Formula & Method & Mo–F interatomic distance for the bond that reacts in the first reactant [Å] & Mayer bond order in reactant 1 of the Mo–F bond involved in the reaction & First reactant's Hirshfeld charge on molybdenum [e] & H–O interatomic distance for the bond undergoing reaction in the second reactant [Å] & Mayer bond order of the second reactant's reacting hydrogen–oxygen bond \\
\hline
gas-phase reaction MoF5 + H2O2 → Mo(OOH)F4 + HF & ωB97X-D3(BJ) & 1.81 & 0.96 & 1.08 & 0.97 & 0.98 \\